r2SCAN+rVV10 gives Ni5 Pt1 Te12 [C2/m] a nickel 3d occupation number per atom of 8.8, an occupied Ni 3d band centre relative to EF of -2.66 eV, a platinum 5d occupation number per atom of 8.8, an occupied Pt 5d band centre relative to EF of -4.33 eV, a tellurium 5s occupation number per atom of 1.9 and an occupied Te 5s band centre relative to EF of -11.82 eV.

r²SCAN gives LaHfSbO6 [P-31c] an antimony 5s occupation number per atom of 0.7, a band center ε_5s − E_VBM of occupied Sb states of -7.04 eV, an antimony 5p occupation number per atom of 1.0, a band center ε_5p − E_VBM of occupied Sb states of -4.02 eV, an oxygen 2p occupation number per atom of 4.9 and a band center ε_2p − E_VBM of occupied O states of -1.69 eV.

r2SCAN+rVV10 gives Ir1 Ni1 Te4 [P2/m] a nickel 3d occupation number per atom of 8.8, an occupied Ni 3d band centre relative to EF of -2.36 eV, an iridium 5d occupation number per atom of 8.1, an occupied Ir 5d band centre relative to EF of -2.93 eV, a tellurium 5s occupation number per atom of 1.9 and an occupied Te 5s band centre relative to EF of -11.67 eV.

r²SCAN predicts that Ce1 O12 Pa3 Rb4 [Im-3m] has a protactinium 6d occupation number per atom of 1.7, an occupied Pa 6d band centre relative to EF of -2.52 eV, a protactinium 5f occupation number per atom of 1.5, an occupied Pa 5f band centre relative to EF of -1.38 eV, an oxygen 2p occupation number per atom of 4.7 and an occupied O 2p band centre relative to EF of -1.51 eV.

r²SCAN predicts that Al1 Ni1 Si1 [Pnma] has a nickel 3d occupation number per atom of 8.9, an occupied Ni 3d band centre relative to EF of -2.81 eV, an aluminum 3p occupation number per atom of 2.2, an occupied Al 3p band centre relative to EF of -4.23 eV, a silicon 3p occupation number per atom of 2.9 and an occupied Si 3p band centre relative to EF of -4.04 eV.

r²SCAN predicts that Mg3 Ni4 P4 [Immm] has a nickel 3d occupation number per atom of 8.9, an occupied Ni 3d band centre relative to EF of -2.45 eV, a phosphorus 3p occupation number per atom of 4.3 and an occupied P 3p band centre relative to EF of -4.84 eV.

r2SCAN+rVV10 gives GeB2O3F2 [P31m] an oxygen 2p occupation number per atom of 4.9, a band center ε_2p − E_VBM of occupied O states of -4.42 eV, a fluorine 2p occupation number per atom of 5.5 and a band center ε_2p − E_VBM of occupied F states of -4.22 eV.

r²SCAN predicts that Pd11In5 [P2/m] has a palladium 4d occupation number per atom of 9.4, an occupied Pd 4d band centre relative to EF of -2.66 eV, an indium 5s occupation number per atom of 1.1, an occupied In 5s band centre relative to EF of -6.05 eV, an indium 5p occupation number per atom of 1.9 and an occupied In 5p band centre relative to EF of -3.72 eV.